KTe (space group Pbam, No. 55), on the lattice of RbTe; SG4 (remark: doubtful); average high-frequency dielectric constant: 6.954; orientationally averaged refractive index in the long-wavelength limit: 2.637
LaAgGa6 (space group P4/mmm, No. 123); PBEsol; heat of formation: -0.4 eV per atom